First-principles data

Task: estimate the r2SCAN+U result for the (010) surface of BaMn3(P2O7)2 (P21/c) (ending in O (out of MnO3) over PO, O, MnO2 (out of MnO3) and O, from the bulk band edges).
Answer: electron affinity 3.4 eV

Q: What does r2SCAN meta-GGA give for a (010)-oriented Sc$_{2}$Se$_{3}$ surface (C2/c, no. 15) (ScSe$_{2}$-terminated, with Sc$_{2}$Se$_{2}$ beneath, from the bulk band edges)?
A: The electron affinity is 4.6 eV.